DFT results

With transition-state theory on r2SCAN+rVV10 (no better than guessing on published processes), we obtain for the initial uptake of Si2Cl6 with no inhibitor on clean TiN(100) versus NH₂/NH-terminated amorphous Si₃N₄ (4.3 and 4.3 nm⁻², respectively) (precursor at 10 Pa) (remark: this method missed its lab check on sticking probabilities; first steps on ideal surfaces, not a film's selectivity; one patch of a glass that a learned potential made; the slab has a lower form; this approach missed its lab check on selectivity; uptake on TiN(100) may be too high) a log10(rate on TiN(100) / rate on Si₃N₄) at 250 °C of 1.7, a log10(rate on TiN(100) / rate on Si₃N₄) at 400 °C of 2.7 and a log10(rate on TiN(100) / rate on Si₃N₄) at 550 °C of 3.4.